First-principles data

crystal  system  theory  remark  σ_ion (total, electron impact, 100 eV) [Å²]  σ_ion (total, electron impact, 200 eV) [Å²]  σ_ion (total, electron impact, 500 eV) [Å²]  σ_ion (total, electron impact, 1000 eV) [Å²]
gaseous GaH2Cl  name: chlorodihydridogallium  binary-encounter-Bethe (BEB) theory on Hartree-Fock orbitals with an ωB97M-V threshold  not checked against measurements  6.68  5.30  3.23  2.03